Computed values

Calculations on a Cl atom (in Cl5Si2; bonded to Si, and to Hf of the surface; accepting an H bond from O) of the adsorbed product of the step O-H* + Si2Cl6 → O-Si(SiCl3)Cl2* + HCl (SiCl3 = trichlorosilyl) on hydroxylated m-HfO<sub>2</sub>(001) slab with 7.6 bridge-bonded OH per nm² of surface (adsorption density 0.95 nm⁻²) with r2SCAN ΔSCF on r2SCAN+rVV10 geometries (remark: its lab check passed, but had no case like this; the product may have lower forms) yield a Cl 2p3/2 core ionization energy (relative to the vacuum level of the surface with no adsorbate, calibrated using one experimental peak) of 203.92 eV.